In₂BP₂As in #156 by DFT (PBEsol) → lowest ω_opt(Γ) (< 0 if imaginary) 39.65 cm⁻¹
ordered W₀.₅Mo₀.₅O₃ in #11 by WC → conduction-band effective mass 0.49 m_e
MoTaS₂Se₂ in #156, -0.75% biaxial strain in the (0001) plane by PBE+D3(BJ) → a 3.265 angstrom, lattice parameter c 12.37 angstrom, D_calc 7.253 g/cm3, mean nearest-neighbour distance 2.471 angstrom, d_min(Ta–first shell) 2.443 angstrom, longest Ta bond length in the first coordination shell 2.579 angstrom
Co₂GdKO₆ in #123 by MACE-MPA-0 (machine-learned potential) → lowest ω_opt(Γ) (< 0 if imaginary) -60.30 cm⁻¹